Computed values

Compound & Symmetry & Method & Remark & Computed minimum vertical band gap [eV] \\
\hline
Hg2SeTe & P3m1 & PBEsol0 & doubtful: the k-mesh, or the interpolation on it, may be too coarse & 0.625 \\